Calculated properties

Task: estimate the r2SCAN+U result for SrCuF4 (I4/mcm).
Answer: theoretical gap's slope with the logarithm of the volume -0.82 eV, gap's slope with pressure 11.1 meV per GPa, theoretical least direct gap's slope with the logarithm of the volume -0.90 eV and growth of the moments for 1% more volume 0.04 %

Task: estimate the r2SCAN+D3 result for S$_2$Te (R$\bar{3}$m).
Answer: theoretical gap's slope with the logarithm of the volume 0.82 eV, gap's slope with pressure -31.0 meV per GPa and theoretical least direct gap's slope with the logarithm of the volume 3.35 eV

Q: What does r2SCAN+U give for CuGd$_3$O$_6$ (P$\bar{1}$)?
A: The theoretical gap's slope with the logarithm of the volume is -1.46 eV, the gap's slope with pressure is 11.2 meV per GPa, the theoretical least direct gap's slope with the logarithm of the volume is -2.14 eV and the growth of the moments for 1% more volume is 0.02 %.

Q: What does r2SCAN meta-GGA give for ZrSnO4 (Cmmm)?
A: The theoretical gap's slope with the logarithm of the volume is -6.60 eV, the gap's slope with pressure is 32.1 meV per GPa and the theoretical least direct gap's slope with the logarithm of the volume is -6.60 eV.